Simulation summary

compound & space group & system & functional & remark & result \\
\hline
BaF$_{2}$ (111) surface & - & top Ba atom (originally bonded to 7 F), surface area of 1.48 nm² per cell & r2SCAN+rVV10 & - & Bader partial charge on the barium atom 1.72 e; shortest barium–surface bond length 2.64 Å \\
Mo-site Ba in free-standing 2H-MoS$_{2}$ single layer & - & - & HSE06 & the same atoms are lower as another defect; such sites, shapes and spins missed their lab check & Bader (QTAIM) charge of the Ba atom, q = -1 1.27 e; Ba–S bond length to the nearest neighbor (q = -2) 2.73 Å; Bader (QTAIM) charge of the Ba atom, q = -2 1.25 e \\
MgAl2O4 spinel & Fd-3m & Ba on Mg's site & r²SCAN & - & Bader charge of the Ba atom in charge state 0 1.50 e \\
4H-carborundum & - & $\mathrm{Ba_{Si}}$, Wyckoff 2a site, 4-fold coordinated by C, mean neighbour distance 1.88 Å & r²SCAN & - & Bader charge of the Ba atom in charge state +1 1.29 e; Bader charge of the Ba atom in charge state 0 1.24 e; Bader charge of the Ba atom in charge state -1 1.19 e; Bader charge of the Ba atom in charge state -2 1.16 e \\
zirconium(IV) oxide (ZrO$_{2}$) & P4$_{2}$/nmc & $\mathrm{Ba_{Zr}}$ & r²SCAN & - & Bader charge of the Ba atom in charge state 0 1.55 e; Bader charge of the Ba atom in charge state -2 1.51 e \\
monoclinic hafnium(IV) oxide & - & $\mathrm{Ba_{Hf}}$ & r²SCAN & this charge state isn't settled & Bader charge of the Ba atom in charge state +4 1.60 e; Bader charge of the Ba atom in charge state +2 1.58 e; Bader charge of the Ba atom in charge state 0 1.53 e; Bader charge of the Ba atom in charge state -2 1.52 e \\
cubic Y2O3 & Ia-3 & Ba on Y's site, on the 8a site with 6 O neighbours at a mean 2.28 Å & r²SCAN & - & Bader charge of the Ba atom in charge state -1 1.50 e \\